DFT results

Q: What does r²SCAN + SOC give for intermetallic Ti4V3 (No. 11)?
A: The magnetic anisotropy constant is 0.086 MJ/m³ and the magnetic anisotropy energy is 0.020 meV per magnetic atom.